Au2InBi2 in P21/m, -0.8% biaxial strain in the (100) plane / DFT-PBEsol / E(ε) − E(0): 1.073 meV/atom / ⟨σ∥⟩ (tension positive): -0.659 GPa
MgZnO2 in I-42d, +0.75% biaxial strain in the (001) plane / rigid-ion Morse (force field) / E(ε) − E(0): 0.267 meV/atom / ⟨σ∥⟩ (tension positive): 0.472 GPa
MnPt3 in P4/mmm, +1.6% biaxial strain in the (001) plane / DFT-PBEsol (remark: doubtful) / E(ε) − E(0): 7.163 meV/atom
RhSn2 in Cmce, -1% uniaxial strain along [100] / DFT-PBEsol / E(ε) − E(0): 0.908 meV/atom / uniaxial stress σ (positive in tension): -1.386 GPa
Cs3Cl2Br in P-6m2, +1.6% uniaxial strain along [0001], other dimensions held / DFT (LDA) / E(ε) − E(0): 1.131 meV/atom / uniaxial stress σ (positive in tension): 0.559 GPa
B11 TiAu, +3% biaxial strain in the (110) plane, other dimensions held / PET-OMAD-S (machine-learned potential) / E(ε) − E(0): 29.79 meV/atom / ⟨σ∥⟩ (tension positive): 8.973 GPa
Sc4SSe5 in C2/m, +2.4% uniaxial strain along [100], other dimensions held / DFT-PBEsol / E(ε) − E(0): 3.983 meV/atom / uniaxial stress σ (positive in tension): 2.510 GPa
tantalum pentoxide in C2/m, -1.2% uniaxial strain along [100] / SevenNet-l3i5 (machine-learned potential) (remark: doubtful: it relaxed to a cell whose proportions differ from the given one's by over 8%) / E(ε) − E(0): 0.269 meV/atom / uniaxial stress σ (positive in tension): -0.381 GPa
C4H6Cl10Ge4 in P-1, -0.5% uniaxial strain along [010] / rVV10 / E(ε) − E(0): 0.006 meV/atom / uniaxial stress σ (positive in tension): -0.046 GPa
Ag4SiGeS6 in P1, +1% uniaxial strain along [100] / DFT (r2SCAN) / E(ε) − E(0): 0.302 meV/atom / uniaxial stress σ (positive in tension): 0.487 GPa
ZrCo5 in F-43m, -3.6% uniaxial strain along [111], other dimensions held / SevenNet-l3i5 (machine-learned potential) / E(ε) − E(0): 15.94 meV/atom / uniaxial stress σ (positive in tension): -11.87 GPa
niobium arsenide in I4_1md, +1.5% shear strain between [100] and [001] / DFT (LDA) / E(ε) − E(0): 0.793 meV/atom / shear stress τ: 1.203 GPa
Cs3Rb3Bi2 in P3m1, +1.6% biaxial strain in the (0001) plane / PET-OMAD-S (machine-learned potential) / E(ε) − E(0): 1.878 meV/atom / ⟨σ∥⟩ (tension positive): 0.343 GPa
MoPt2 in Immm, -2% biaxial strain in the (010) plane / SevenNet-l3i5 (machine-learned potential) / E(ε) − E(0): 9.713 meV/atom / ⟨σ∥⟩ (tension positive): -5.233 GPa
TiAl7 in Fm-3m, +2% biaxial strain in the (001) plane, other dimensions held / EAM (force field) / E(ε) − E(0): 8.579 meV/atom / ⟨σ∥⟩ (tension positive): 3.904 GPa
Ca4Bi2O in I4/mmm, +0.5% uniaxial strain along [100] / PET-MAD-S 1.6 (machine-learned potential) / E(ε) − E(0): 0.151 meV/atom / uniaxial stress σ (positive in tension): 0.396 GPa
VCd3 in Pm-3m, -1.5% uniaxial strain along [110] / MACE-MPA-0 (machine-learned potential) (remark: not the ground state) / E(ε) − E(0): 1.009 meV/atom / uniaxial stress σ (positive in tension): -1.125 GPa
VRhCoIr in Pmmm, +1.6% biaxial strain in the (001) plane, other dimensions held / DFT (r2SCAN) (remark: doubtful) / E(ε) − E(0): 13.25 meV/atom
Ge2Sn4Se5Te in P3m1, +1.5% shear strain between [1-100] and [11-20] / DFT (r2SCAN) / E(ε) − E(0): 0.566 meV/atom / shear stress τ: 0.446 GPa
Zr2MoSi2 in P4/mbm, +5.4% shear strain between [110] and [001] / PET-OMAD-S (machine-learned potential) / E(ε) − E(0): 17.77 meV/atom / shear stress τ: 6.434 GPa
molybdenum diphosphide in Cmc2_1, +0.8% biaxial strain in the (001) plane / SevenNet-0 (machine-learned potential) / E(ε) − E(0): 0.911 meV/atom / ⟨σ∥⟩ (tension positive): 1.341 GPa
MgZnSSe in Pm, +1.6% biaxial strain in the (001) plane, other dimensions held / PET-MAD-S 1.6+D3(BJ) (machine-learned potential) / E(ε) − E(0): 5.030 meV/atom / ⟨σ∥⟩ (tension positive): 2.177 GPa
ZrSnSSe3, atomically thin sheet, +1% uniaxial strain in its plane, at right angles to a shortest lattice vector / DFT-PBEsol / E(ε) − E(0): 0.602 meV/atom / 2D uniaxial stress σ (positive in tension): 0.498 N/m
C40 TaSi2 in P6422, +0.75% biaxial strain in the (0001) plane / CHGNet 0.3.0 (machine-learned potential) / E(ε) − E(0): 0.790 meV/atom / ⟨σ∥⟩ (tension positive): 1.157 GPa